* BaLa$_{2}$TeO$_{7}$ [P2$_{1}$/c]: r2SCAN EFG tensor eigenvalue V$_{zz}$ for Ba -9.35 ×10²¹ V/m², Ba quadrupolar asymmetry parameter η$_{Q}$ 0.67, Ba NQCC (absolute value) 53.3 MHz, highest-frequency Ba NQR line 28.6 MHz, EFG tensor eigenvalue V$_{zz}$ for Te -3.42 ×10²¹ V/m², Te quadrupolar asymmetry parameter η$_{Q}$ 0.21
* Ca$_{2}$Rh$_{2}$Ge [Fdd2]: r2SCAN mean Ca Bader volume 14.4 Å3, mean Rh Bader volume 26.9 Å3, mean Ge Bader volume 21.7 Å3
* LiTlHgF4 [P21/m]: r²SCAN+rVV10 minimum lithium–fluorine bond distance d$_{min}$ 1.81 Å, minimum mercury–fluorine bond distance d$_{min}$ 2.26 Å, minimum thallium–fluorine bond distance d$_{min}$ 2.51 Å
* Cs2Cu2HfTe4 [C222]: r2SCAN non-SOC r2SCAN band gap 1.56 eV
* PbPu(AsO$_{4}$)$_{2}$ [C2/m]: r2SCAN density of states effective mass for electrons 3.9 m0, conduction band effective density of states N$_{c}$ at 300 K 1.9e+20 cm^-3, splitting between the lowest CB and the next like-spin CB 0.27 eV, energy separation to the opposite-spin conduction band minimum 1.08 eV, effective mass of holes 5.7 m0, density of states effective mass of holes 6.5 m0
* Ba$_{8}$RhAg$_{2}$ [C2/m]: r²SCAN+rVV10 shortest Ag–Ag bond length 2.88 Å, minimum barium–rhodium bond distance d$_{min}$ 2.96 Å, minimum barium–silver bond distance d$_{min}$ 3.33 Å
* TiNbCu$_{2}$Si$_{4}$ [P4mm]: r2SCAN Nb NQCC (absolute value) 16.4 MHz, highest-frequency Nb NQR line 2.74 MHz, EFG tensor eigenvalue V$_{zz}$ for Cu 1.34 ×10²¹ V/m², Cu quadrupolar asymmetry parameter η$_{Q}$ 0.19, Cu NQCC (absolute value) 7.15 MHz, highest-frequency Cu NQR line 3.59 MHz
* CsTbZnS$_{3}$ [Cmcm]: r²SCAN+rVV10 energy separation between the two highest valence bands 0.00 eV
* PtAsSe [P2$_{1}$3]: r2SCAN imaginary part of the interband dielectric function at 3 eV 15, imaginary part of the interband dielectric function at 5 eV 9.8
* Sc12AgIn3 [P4/mmm]: r2SCAN In 5p orbital occupancy per atom 2.9, occupied In 5p band centre relative to E$_{F}$ -1.88 eV
* BaCrN$_{3}$ [P2$_{1}$/m]: r2SCAN normalized volume derivative of the magnetic moment, (V/M)(dM/dV) 1.68, hydrostatic bulk modulus 86.2 GPa
* cubic Pb2ScTaO6 [Fm-3m]: r2SCAN electron band mass 0.30 m0